formula & case & functional & remark & binding energy (positive if bound) relative to 2 separate atoms of interstitial H 5.1 Å into the amorphous Al2O3 (Fermi level at the CBM of GaN) [eV] \\
\hline
complex of one oxygen vacancy and 2 hydrogen atoms near the interface of Al$_2$O$_3$ on GaN(0001) & 4.8 Å into amorphous Al$_2$O$_3$ from interface 1 (Ga face, (0001), of GaN) & HSE06 & one site in one model; not checked against measurements & 0.63 \\